Tricarbonyl(trimethylenemethane)ruthenium adsorbed on a full inhibitor layer of diethyl sulfide (bound by Et2S → C2H5S* + C2H5*; 2.5 per nm²), less one molecule per cell, on Ru(0001) (clean surface) (1.57 nm² cell) was studied in r²SCAN+rVV10 (remark: the inhibitors move aside, over an unknown barrier), where its shortest carbon–ruthenium distance, from the molecule to the surface equals 1.90 angstrom, its precursor Ru height above the top non-hydrogen atom of the undisturbed layer equals -1.8 angstrom and its q_Bader of the adsorbed molecule equals -1.15 e.

Within transition-state theory on r²SCAN+rVV10, the reaction [C7H17NO2Si]H* + Hf(NMe2)4 → [C7H17NO2Si]Hf(NMe2)3* + HNMe2 (Hf(NMe2)4 = tetrakis(dimethylamido)hafnium) at a full inhibitor layer of (3-aminopropyl)triethoxysilane (bound by APTES + H* → SiC7H18NO2* + C2H6O; 1.7 per nm²) on non-crystalline HfO₂ with 6.7 surface OH groups per square nanometer (1.19 nm² cell, gas at 10 Pa) (remark: not checked against measurements; one patch of a glass that a learned potential made; with estimated vibrations) is found to have an Arrhenius activation energy of the surface reaction starting from the adsorbed state at 250 °C of 0.61 eV, a log10 of the pre-exponential factor for the reaction from the adsorbed state in s⁻¹ at 250 °C of 12.1, a log10 of the first-order rate constant for reaction of the adsorbed species, in s⁻¹, at 250 °C of 6.2 and a base-10 logarithm of the reactive sticking coefficient, 250 °C of -6.4.

The reaction Ru(chd)(CO)2* + H2 → Ru(chd)(CO)(H2)* + CO on TiN(111), with a full layer of O in the places of the next N, and H on one O in three, carrying the product of Ru(chd)(CO)3 → Ru(chd)(CO)2* + CO (0.93 nm² cell, gas at 10 Pa) was studied in transition-state theory on rev-vdW-DF2//r²SCAN+rVV10 (remark: not checked against measurements; the ligand could probably leave far faster unaided; the saddle may be that of another motion; with estimated vibrations), where its log10 of the first-order rate constant for reaction of the adsorbed species, in s⁻¹, at 250 °C equals -6.3.

The reaction O-H* + GaCl3 → O-GaCl2* + HCl at a full inhibitor layer of (dimethylamino)trimethylsilane (bound by SiMe3(NMe2) + H* → SiC3H9* + C2H7N; 2.8 per nm²), less one molecule per cell, on non-crystalline SiO₂ with 4.1 surface OH groups per square nanometer (1.45 nm² cell, gas at 10 Pa) was studied in transition-state theory on rev-vdW-DF2//r²SCAN+rVV10 (remark: not checked against measurements; one patch of a glass that a learned potential made; the slab has a lower form; with estimated vibrations), where its Arrhenius activation energy of the surface reaction starting from the adsorbed state at 250 °C equals 0.84 eV, its log10 of the first-order rate constant for reaction of the adsorbed species, in s⁻¹, at 250 °C equals 5.0, its log10 of the reverse rate constant in s⁻¹ at 250 °C equals 9.4, its kB T² d ln k_des/dT for the gaseous product at 250 °C equals 0.34 eV, its common logarithm of k_des in s⁻¹ for the volatile product at 250 °C equals 12.2 and its base-10 logarithm of the reactive sticking coefficient, 250 °C equals -4.3.

MoF6 adsorbed on a full inhibitor layer of ethanol (bound by EtOH → C2H5O* + ½ H2; 6.7 per nm²), less one molecule per cell, on W(110) (clean surface) (1.48 nm² cell) was studied in rev-vdW-DF2//r²SCAN+rVV10 (remark: not checked against measurements; the adsorbed precursor is ionized, so this holds only at about one per cell; the reference layer relaxed to a lower form), where its energy of molecular adsorption, with negative values meaning bound equals -1.59 eV.